HSE06@PBE run on InGaSe2 in P63mc, freestanding sheet, 2 layers finished: calculated Eg (direct) = 1.756 eV